First-principles data

[RPBE on rescaled r2SCAN geometries] TiN in Fm-3m, interstitial He, most stable site, He next to 4 N and 4 Ti, He taken from He gas (remark: not checked against measurements): E_sol (no ZPE) = 5.09 eV, dissolution energy with r2SCAN zero-point correction = 5.24 eV
[r2SCAN] NiSi in #62, helium trapped by the nickel vacancy, He adjacent to 6 Si and 4 Ni, E_f(vacancy) included, reference states: He gas for the solute, pure Ni for the removed atom (remark: not checked against measurements): E_sol (no ZPE) = 4.30 eV, zero-point-corrected energy of solution ΔE_sol = 4.41 eV
[PBEsol on rescaled r2SCAN geometries] HfC in #225, hydrogen trapped by the hafnium vacancy, H adjacent to 5 Hf, host C shifted off the regular sites, incl. vacancy formation, μ_H from H₂(g), μ_Hf from pure Hf (remark: not checked against measurements): E_sol (no ZPE) = 7.79 eV, dissolution energy with r2SCAN zero-point correction = 7.81 eV
[PBEsol on rescaled r2SCAN geometries] CuAl₂ in #140, boron trapped by the copper vacancy, B coordinated by 2 Cu and 8 Al, vacancy formation energy included, B referenced to α-rhombohedral boron and removed Cu to elemental Cu (remark: not checked against measurements): E_sol (no ZPE) = 1.59 eV